Simulation summary

Task: estimate the r2SCAN+rVV10 result for the band of the symmetric Si-C stretch of CH3 bonded to Si (mixed with the symmetric Si-O stretch of O bonded to two Si; motion of the slab's own bonds; one mode per cell) at the reacting site after the step O-H* + SiMe3(NC4H8) → O-SiMe2(NC4H8)* + CH4 on hydroxylated α-cristobalite SiO2(101) (single silanols, 4.9 OH/nm²) (1.6 nm² per periodic cell) (remark: not checked against measurements; the product may have lower forms; less sure, as it couples to atoms that were held).
Answer: IR intensity per cell with the field normal to the surface 7.5 km/mol

Task: estimate the rev-vdW-DF2 result for the band of the O-H stretch of weakly hydrogen-bonded OH bonded to In and Zn (one mode per cell) at the reacting site after the step O-H* + O-SiH2(NHtBu)* → (O)2SiH2* + tBuNH2 (earlier: SiH2(NHtBu)2 binds at O-H and loses NHtBu as tBuNH2) on a-InGaZnO4 terminated by OH at an areal density of 6.9 nm⁻² (1.2 nm² per periodic cell) (remark: not checked against measurements; one small patch, and a learned potential made the glass; the product may have lower forms).
Answer: IR intensity per cell with the field normal to the surface 7.2 km/mol

Q: What does DFT-PBEsol give for the band of the twist of GeH2 bonded to two Ge (one mode per cell) at the reacting site after the step Ge2H6(g) → Ge2H5* + H* (at the two atoms of one dimer (bare Si and bare Ge)) on (2×1) reconstruction of clean Si(001) (2.4 nm² per periodic cell) (remark: not checked against measurements; the product may have lower forms; rough, from few k-points)?
A: The in-plane infrared intensity Ix + Iy per cell is 7.2 km/mol.

Q: What does r2SCAN+rVV10 give for the band of the Al-O stretch of OH bonded to two Al (one mode per cell) at the reacting site after the step O-HfCl3* + H2O → O-HfCl2(OH)* + HCl (earlier: HfCl4 binds at O-H and loses Cl as HCl) on hydroxylated α-Al2O3(0001), with 15.3 bridging OH per nm² (1.4 nm² cell) (remark: not checked against measurements; the product may have lower forms; less sure, as it couples to atoms that were held)?
A: The IR intensity per cell with the field normal to the surface is 5.8 km/mol.

Task: estimate the r2SCAN+rVV10 result for the band of the up-and-down vibration of H bonded to three Ru (one mode per cell) at the reacting site after the step N2H4 → NHNH2* + H* (N2H4 dissociates at a bond to H) on Ru(0001) with no preadsorbed species (1.0 nm² per periodic cell) (remark: not checked against measurements; the product may have lower forms).
Answer: IR intensity per cell with the field normal to the surface 0.2 km/mol

Task: estimate the DFT-PBEsol result for the band of the wag of NH2 bonded to Al (one mode per cell) at the reacting site after the step N-H* + Hf(NMe2)4 → N-Hf(NMe2)3* + HNMe2 on AlN(10-10) passivated with one NH2 group on every outermost Al and one H atom on every outermost N (0.9 nm² per periodic cell) (remark: not checked against measurements; the product may have lower forms; less sure, as it couples to atoms that were held; rough, from few k-points).
Answer: in-plane infrared intensity Ix + Iy per cell 290 km/mol

Q: What does DFT-PBEsol give for the band of the bend of NH bonded to two Si (2 modes per cell) at the reacting site before the step Ru(dmbd)(CO)3 → Ru(dmbd)(CO)2* + CO (dmbd = 2,3-dimethylbutadiene) on (0001) face of beta-Si3N4 carrying 6.0 NH2 sites and 6.0 NH sites per nm² (1.5 nm² per periodic cell) (remark: not checked against measurements; rough, from few k-points)?
A: The in-plane infrared intensity Ix + Iy per cell is 430 km/mol.

Q: What does DFT-PBEsol give for the band of the Hf-O stretch of O bonded to Hf and Si (mixed with the bend of SiH bonded to Hf and two O; the lower in wavenumber of 2 such; one mode per cell) at the reacting site after the step O-H* + SiH3(NSi2H6) → O-SiH3* + disilazane on hydroxylated m-HfO2(-111) surface (OH coverage: 2.3 nm⁻² terminal, 2.3 nm⁻² bridging) (1.3 nm² per periodic cell) (remark: not checked against measurements; the product may have lower forms; less sure, as it couples to atoms that were held)?
A: The IR intensity per cell with the field normal to the surface is 0.7 km/mol.

Task: estimate the r2SCAN+rVV10 result for the band of the scissor of CH2 bonded to C and Zn (one mode per cell) at the reacting site after the step ZnEt2 → ZnEt* + Et* on Mo(110) with no preadsorbed species (1.1 nm² per periodic cell) (remark: not checked against measurements; the product may have lower forms).
Answer: IR intensity per cell with the field normal to the surface 0.7 km/mol

Q: What does DFT-PBEsol give for the band of the symmetric N-C stretch of CH3 bonded to N (one mode per cell) at the reacting site after the step SiMe3(NMe2) → SiMe3* + NMe2* on bare hexagonal La2O3(0001) (1.2 nm² cell) (remark: not checked against measurements; the product may have lower forms)?
A: The IR intensity per cell with the field normal to the surface is 23 km/mol.

Task: estimate the DFT-PBEsol result for the band of the antisymmetric Zr-O stretch of OH bonded to two Zr (2 modes per cell) at the reacting site after the step O-H* + MoO2Cl2 → O-MoO2Cl* + HCl on hydroxylated monoclinic ZrO2(001) (bridging OH density 7.5 nm⁻²) (1.1 nm² per periodic cell) (remark: not checked against measurements; the product may have lower forms; less sure, as it couples to atoms that were held).
Answer: IR intensity per cell with the field normal to the surface 3.7 km/mol

Task: estimate the rev-vdW-DF2 result for the band of the bend of CH bonded to two C and Ta (mixed with the C-C stretch of CH bonded to two C and Ta; bend of CH bonded to two C and two Ta; the higher in wavenumber of 2 such; one mode per cell) at the reacting site after the step RuCp2 → Ru(C5H5)* + C5H5* on Ta(110) with no preadsorbed species (1.2 nm² per periodic cell) (remark: not checked against measurements; the product may have lower forms).
Answer: IR intensity per cell with the field normal to the surface 0.0 km/mol